Crystal; Functional; Remark; Cahill-Pohl lower limit to the thermal conductivity at 300 K [W m-1 K-1]; Cahill–Pohl κ_min in the high-temperature limit [W m-1 K-1]; vL [km/s]; Shear wave speed [km/s]
amorphous arsenic-tellurium-sulfur (12 at.% As, 50 at.% Te and 38 at.% S); r2SCAN+rVV10; "a learned potential made the glass; its conductivities tend to be high"; 0.25; 0.25; 2.19; 1.17